Computed values

When La2RuIr3P4 (P-4m2, No. 115) is calculated with r2SCAN meta-GGA (remark: metallic, and in good metals electrons carry most of the heat), the Pugh's ratio B/G is 1.92, the longitudinal acoustic velocity is 5.37 km s⁻¹, the transverse acoustic velocity is 2.98 km s⁻¹, the Debye velocity is 3.32 km s⁻¹, the Debye characteristic temperature is 384 K and the minimum phonon thermal conductivity is 0.95 W/m-K.
When Cd4ZnTe5 (R3m) is calculated with r²SCAN+rVV10, the Pugh's ratio B/G is 2.94, the longitudinal acoustic velocity is 3.32 km s⁻¹, the transverse acoustic velocity is 1.61 km s⁻¹, the Debye velocity is 1.81 km s⁻¹, the Debye characteristic temperature is 167 K and the minimum phonon thermal conductivity is 0.35 W/m-K.
When Y2AuSb4 (P-4m2, No. 115) is calculated with r²SCAN+rVV10 (remark: metallic, and in good metals electrons carry most of the heat), the Pugh's ratio B/G is 2.34, the longitudinal acoustic velocity is 3.88 km s⁻¹, the transverse acoustic velocity is 2.02 km s⁻¹, the Debye velocity is 2.26 km s⁻¹, the Debye characteristic temperature is 227 K and the minimum phonon thermal conductivity is 0.50 W/m-K.
We ran r²SCAN+rVV10 on AgZnInTe3 (Cm, No. 8) and found that its Pugh's ratio B/G is 2.83, its longitudinal acoustic velocity is 3.41 km s⁻¹, its transverse acoustic velocity is 1.67 km s⁻¹, its Debye velocity is 1.88 km s⁻¹, its Debye characteristic temperature is 177 K and its minimum phonon thermal conductivity is 0.38 W/m-K.
When MnGaAlO4 (Cmcm, No. 63) is calculated with r²SCAN+U, the Pugh's ratio B/G is 2.85, the longitudinal acoustic velocity is 6.94 km s⁻¹, the transverse acoustic velocity is 3.39 km s⁻¹, the Debye velocity is 3.81 km s⁻¹, the Debye characteristic temperature is 506 K and the minimum phonon thermal conductivity is 1.5 W/m-K.
When Y11Al2Ge8 (I4/mmm) is calculated with r2SCAN meta-GGA (remark: metallic, and in good metals electrons carry most of the heat), the Pugh's ratio B/G is 1.71, the longitudinal acoustic velocity is 5.02 km s⁻¹, the transverse acoustic velocity is 2.88 km s⁻¹, the Debye velocity is 3.20 km s⁻¹, the Debye characteristic temperature is 332 K and the minimum phonon thermal conductivity is 0.73 W/m-K.
We ran r2SCAN meta-GGA on Ca2MgS3 (P-3m1) and found that its Pugh's ratio B/G is 1.53, its longitudinal acoustic velocity is 6.90 km s⁻¹, its transverse acoustic velocity is 4.08 km s⁻¹, its Debye velocity is 4.52 km s⁻¹, its Debye characteristic temperature is 486 K and its minimum phonon thermal conductivity is 1.1 W/m-K.
We ran r2SCAN meta-GGA on PdRhF6 (R-3, No. 148) and found that its Pugh's ratio B/G is 2.04, its longitudinal acoustic velocity is 4.06 km s⁻¹, its transverse acoustic velocity is 2.21 km s⁻¹, its Debye velocity is 2.46 km s⁻¹, its Debye characteristic temperature is 318 K and its minimum phonon thermal conductivity is 0.89 W/m-K.
We ran r²SCAN+rVV10 on Ba2AlTe4 (P21/m, No. 11) (remark: metallic, and in good metals electrons carry most of the heat) and found that its Pugh's ratio B/G is 1.90, its longitudinal acoustic velocity is 3.09 km s⁻¹, its transverse acoustic velocity is 1.72 km s⁻¹, its Debye velocity is 1.91 km s⁻¹, its Debye characteristic temperature is 172 K and its minimum phonon thermal conductivity is 0.33 W/m-K.
We ran r2SCAN meta-GGA on Nb3CS3 (P21/m, No. 11) (remark: metallic, and in good metals electrons carry most of the heat) and found that its Pugh's ratio B/G is 1.47, its longitudinal acoustic velocity is 5.98 km s⁻¹, its transverse acoustic velocity is 3.57 km s⁻¹, its Debye velocity is 3.96 km s⁻¹, its Debye characteristic temperature is 464 K and its minimum phonon thermal conductivity is 1.1 W/m-K.
When NaMg2(SO3)2(OH)·H2O (P-1, No. 2) is calculated with r²SCAN+rVV10, the Pugh's ratio B/G is 1.88, the longitudinal acoustic velocity is 5.83 km s⁻¹, the transverse acoustic velocity is 3.25 km s⁻¹, the Debye velocity is 3.62 km s⁻¹, the Debye characteristic temperature is 487 K and the minimum phonon thermal conductivity is 1.4 W/m-K.
We ran r2SCAN meta-GGA on Rh3Te4 (Fd-3m) (remark: metallic, and in good metals electrons carry most of the heat) and found that its Pugh's ratio B/G is 5.62, its longitudinal acoustic velocity is 3.94 km s⁻¹, its transverse acoustic velocity is 1.49 km s⁻¹, its Debye velocity is 1.70 km s⁻¹, its Debye characteristic temperature is 176 K and its minimum phonon thermal conductivity is 0.47 W/m-K.